Simulation summary

When TiCo7 [Fm-3m, #225] is calculated with PET-OMat-S (machine-learned potential), the formation energy per atom is -0.1 eV per atom.
When Cu3AsSeS3 [Amm2] is calculated with r2SCAN meta-GGA, the formation energy per atom is -0.3 eV per atom.
We ran MACE-MPA-0 (machine-learned potential) on PdCu2Al [P4/mmm] and found that its formation energy per atom is -0.4 eV per atom.
We ran DFT (PBEsol) on Au4Ag2Sn3 [C2/m, #12] and found that its formation energy per atom is -0.1 eV per atom.
When Rh2Al3 [I4/mmm, #139] is calculated with OFR2 (remark: doubtful: it includes the strain energy of another functional's geometry), the formation energy per atom is -0.9 eV per atom.
We ran HSE06+D3(BJ) on TiPt4S3Se7 [P3m1] (remark: doubtful: it includes the strain energy of another functional's geometry) and found that its formation energy per atom is -0.6 eV per atom.
When LuInTe3 [Cmc2_1, #36] is calculated with DFT-LDA (remark: doubtful: it includes the strain energy of another functional's geometry), the formation energy per atom is -0.7 eV per atom.
We ran HSE06 hybrid DFT on MgAu4In2 [I4/mmm, #139] and found that its formation energy per atom is -0.2 eV per atom.